chalcopyrite MgSiN2 in I-42d, +2.4% biaxial strain in the (001) plane, other dimensions held by PBEsol → mean distance to the nearest neighbour 1.867 Å, shortest distance from Si to its first shell of neighbours 1.774 Å, longest distance from Si to its first shell of neighbours 1.774 Å
HfPd8 in I4/mmm, +3% uniaxial strain along [001], other dimensions held by r2SCAN → mean distance to the nearest neighbour 2.770 Å, shortest distance from Pd to its first shell of neighbours 2.765 Å, longest distance from Pd to its first shell of neighbours 2.852 Å
M-type lutetium tantalate in C2/c, +2% biaxial strain in the (100) plane, other dimensions held by HSE06 → mean distance to the nearest neighbour 1.961 Å, shortest distance from Ta to its first shell of neighbours 1.866 Å, longest distance from Ta to its first shell of neighbours 1.949 Å
Sn3Pt2Se10 in P-3m1, on the lattice of Sn3Pt2S10 by r²SCAN+D3(BJ) → mean distance to the nearest neighbour 2.576 Å, mean distance from the Se site to its 3 nearest neighbours 2.578 Å
Co5Ni3Ag2 in Amm2, on the lattice of Co5Ni3Cu2 by PBEsol → mean distance to the nearest neighbour 2.386 Å, mean distance from the Ag site to its 12 nearest neighbours 2.494 Å
B6NAs5 in Pmm2, on the lattice of B6NP5 by r2SCAN → mean distance to the nearest neighbour 1.823 Å, mean distance from the As site to its 4 nearest neighbours 1.962 Å
Pb2CdSnS4 in P4mm, +1.5% biaxial strain in the (001) plane, other dimensions held by r2SCAN → mean distance to the nearest neighbour 2.729 Å, shortest distance from S to its first shell of neighbours 2.588 Å, longest distance from S to its first shell of neighbours 3.292 Å
BeMnTe2 in I-42d, on the lattice of BeZnTe2 by HSE06 → mean distance to the nearest neighbour 2.482 Å, mean distance from the Mn site to its 4 nearest neighbours 2.700 Å
A15 Cr3Pt, +2.25% biaxial strain in the (111) plane, other dimensions held by r2SCAN → mean distance to the nearest neighbour 2.418 Å, shortest distance from Pt to its first shell of neighbours 2.623 Å, longest distance from Pt to its first shell of neighbours 2.631 Å
V4Pd3Pt in Fmm2, on the lattice of Ti4Pd3Pt by r2SCAN → mean distance to the nearest neighbour 2.774 Å, mean distance from the V site to its 12 nearest neighbours 2.798 Å
NaBe4P3 in R-3m, on the lattice of NaBe4As3 by r2SCAN → mean distance to the nearest neighbour 2.287 Å, mean distance from the P site to its first shell of neighbours 2.309 Å
Y5Se7 in C2/m, on the lattice of Y5S7 by r2SCAN → mean distance to the nearest neighbour 2.728 Å, mean distance from the Se site to its first shell of neighbours 2.789 Å
Ta2Zr2S6TeSe in Cm, on the lattice of Ta2Pt2S6TeSe by r2SCAN → mean distance to the nearest neighbour 2.510 Å, mean distance from the Zr site to its first shell of neighbours 2.702 Å
ordered NaSi0.75Ge0.25 in Pmm2, +1% biaxial strain in the (010) plane, other dimensions held by r2SCAN → mean distance to the nearest neighbour 2.737 Å, shortest distance from Na to its first shell of neighbours 3.114 Å, longest distance from Na to its first shell of neighbours 3.861 Å
Ca8Ni3Pb in Pm, on the lattice of Ca8CuNi3 by r2SCAN → mean distance to the nearest neighbour 2.798 Å, mean distance from the Pb site to its 2 nearest neighbours 2.656 Å
ZnHg3Te4 in Amm2, on the lattice of CdHg3Te4 by r2SCAN → mean distance to the nearest neighbour 2.799 Å, mean distance from the Zn site to its 4 nearest neighbours 2.750 Å
Sc2Cu6Ge in C2/m, +3% uniaxial strain along [100], other dimensions held by r2SCAN → mean distance to the nearest neighbour 2.469 Å, shortest distance from Sc to its first shell of neighbours 2.788 Å, longest distance from Sc to its first shell of neighbours 3.512 Å
2H delafossite silver aluminum oxide, +1.2% shear strain between [11-20] and [1-100] by HSE06 → mean distance to the nearest neighbour 1.960 Å, shortest distance from Al to its first shell of neighbours 1.913 Å, longest distance from Al to its first shell of neighbours 1.929 Å
LuSiNO2 in Imma, on the lattice of LuTiNO2 by r2SCAN → mean distance to the nearest neighbour 2.023 Å, mean distance from the Si site to its 6 nearest neighbours 1.954 Å
K2Zr2O5 in C2/m, on the lattice of K2Ti2O5 by r2SCAN → mean distance to the nearest neighbour 2.054 Å, mean distance from the Zr site to its 5 nearest neighbours 1.998 Å
RbPbBi in P63mc, on the lattice of RbSnBi by r2SCAN → mean distance to the nearest neighbour 3.257 Å, mean distance from the Pb site to its 3 nearest neighbours 3.045 Å
lutetia in P-3m1, on the lattice of Tb2O3 by PBEsol → mean distance to the nearest neighbour 2.271 Å, mean distance from the Lu site to its 7 nearest neighbours 2.367 Å
SnAu2H8 in P-1, +1.6% uniaxial strain along [100], other dimensions held by r²SCAN+D3(BJ) → mean distance to the nearest neighbour 1.733 Å, shortest distance from Au to its first shell of neighbours 1.699 Å, longest distance from Au to its first shell of neighbours 2.015 Å
RhNi4 in I4/mmm, +2% biaxial strain in the (001) plane, other dimensions held by PBEsol → mean distance to the nearest neighbour 2.495 Å, shortest distance from Ni to its first shell of neighbours 2.463 Å, longest distance from Ni to its first shell of neighbours 2.588 Å
Ni8Al in I4/mmm, on the lattice of Cr8Al by PBEsol → mean distance to the nearest neighbour 2.450 Å, mean distance from the Ni site to its 14 nearest neighbours 2.620 Å
In6N2P3Sb in Pm, +1% biaxial strain in the (010) plane, other dimensions held by r2SCAN → mean distance to the nearest neighbour 2.379 Å, shortest distance from Sb to its first shell of neighbours 2.769 Å, longest distance from Sb to its first shell of neighbours 2.790 Å
θ-aluminum oxide, +3.38% shear strain between [100] and [010] by HSE06 → mean distance to the nearest neighbour 1.784 Å, shortest distance from Al to its first shell of neighbours 1.751 Å, longest distance from Al to its first shell of neighbours 2.013 Å
UPt4B in P6/mmm, +1.5% biaxial strain in the (11-20) plane, other dimensions held by PBEsol → mean distance to the nearest neighbour 2.453 Å, shortest distance from Pt to its first shell of neighbours 2.206 Å, longest distance from Pt to its first shell of neighbours 3.144 Å
Hg8S3O2SeTe2 in Pmm2, on the lattice of Cd8S3O2SeTe2 by PBEsol → mean distance to the nearest neighbour 2.423 Å, mean distance from the Hg site to its first shell of neighbours 2.467 Å
ordered Pb2SnSe2.5Te0.5 in P3m1, +3.6% shear strain between [1-100] and [11-20] by PBEsol → mean distance to the nearest neighbour 2.996 Å, shortest distance from Sn to its first shell of neighbours 2.950 Å, longest distance from Sn to its first shell of neighbours 3.087 Å
MnSi6 in Cmcm, on the lattice of MnAl6 by r2SCAN → mean distance to the nearest neighbour 2.538 Å, mean distance from the Si site to its 11 nearest neighbours 2.753 Å
VWMoSe6 in P3m1, on the lattice of NbWMoSe6 by r²SCAN+rVV10 → mean distance to the nearest neighbour 2.526 Å, mean distance from the V site to its 6 nearest neighbours 2.498 Å